Computed values

| Compound | Symmetry | Method | Remark | Result |
|---|---|---|---|---|
| ScTi4Pt5 | P4/mmm | DFT-r2SCAN | - | N(EF) 0.62 per eV per atom |
| AgV2O6 | C2/c | DFT-r2SCAN | elastically unstable | stiffness matrix element C44 14.2 GPa; stiffness matrix element C55 22.1 GPa; stiffness matrix element C66 -37.0 GPa; stiffness matrix element C15 -0.3 GPa; stiffness matrix element C25 -1.9 GPa; stiffness matrix element C35 -6.2 GPa |
| C14H6N2O4 | P-1 | r2SCAN+rVV10 | - | hole effective mass at 14° from the a axis 1.0 m0; m* of holes at 14° from the normal to (001) 3.0 m0; effective hole mass at 4 degrees from the direction perpendicular to the a–c plane 18 m0 |
| Ca3Ga3Si | C2/m | DFT-r2SCAN | - | R at λ = 450 nm 49 %; R at λ = 550 nm 47 %; R at λ = 633 nm 49 %; R at λ = 650 nm 50 % |